Calculated properties

With r²SCAN+rVV10, we obtain for C₁₄H₂₀O₈ (space group C2, No. 5) a hole effective mass at 2° from the c* axis of 3.3 m_0, a hole eff. mass (2° from a) of 24 m_0 and a m_h* (∥ b) of 37 m_0. With r²SCAN, we obtain for Na2BaMg(PO4)2 (space group P-3) a valence-band hole effective mass within the ab plane of 6.9 m_0 and an effective mass of holes in the c direction of 2.5 m_0. Calculations on gamma-lithium orthovanadate with r²SCAN yield a m_h* (∥ b) of 4.7 m_0, an effective mass of holes in the c direction of 5.3 m_0 and an a-axis hole effective mass of 11 m_0. With r²SCAN, we obtain for GdHS (space group P-6m2) a valence-band hole effective mass within the ab plane of 0.25 m_0 and an effective mass of holes in the c direction of 1.4 m_0. With r²SCAN+rVV10, we obtain for K2NaPaTe4 (space group P2/m) a m_h* at 12° from [101] of 2.1 m_0, a m_h* (∥ b) of 2.4 m_0 and a m_h* at 16° from [101̄] of 3.6 m_0. Calculations on MnFe₂Ti₃(PO₄)₆ (space group P1, No. 1) with r²SCAN+U yield a [011̄] hole mass of 45 m_0. Calculations on La₂AuInSe₅ (space group Cmc2₁, No. 36) with r²SCAN+rVV10 yield an a-axis hole effective mass of 0.76 m_0, a m_h* (∥ b) of 0.78 m_0 and an effective mass of holes in the c direction of 1.6 m_0. Calculations on MgV2O4 (space group P1) with r²SCAN+U yield a hole effective mass at 10° from the normal to the bc plane of 5.2 m_0 and a m_h* (10° from b) of 17 m_0.